Calculated properties

crystal	symmetry	theory	result
ordered IrIn0.5Ga0.5	P4/mmm	MACE-MPA-0 (machine-learned potential)	volume 16 Å³/atom
FeI4Na	I-4	TASK	net magnetic moment 0.0 μB/atom